First-principles data

PBEsol + Boltzmann transport with a constant relaxation time gives La3HfBi5 [P6_3/mcm, No. 193] (geometry optimized at the r²SCAN level) (remark: the same calculation in r2SCAN missed its lab check on Hall coefficients for a constant mean free path; without dispersion, so weakly bound layers or chains may lie too far apart; so anisotropic that a polycrystal's value can lie far from the mean) an ordinary low-field Hall coefficient R_H for B ∥ a at 295 K (negative for electrons) of 11.9 ×10⁻¹⁰ m³/C, a low-field ordinary R_H (295 K, H ∥ c) of -20.9 ×10⁻¹⁰ m³/C and an ordinary ⟨R_H⟩ (295 K, B → 0, orientation average) of 0.953 ×10⁻¹⁰ m³/C.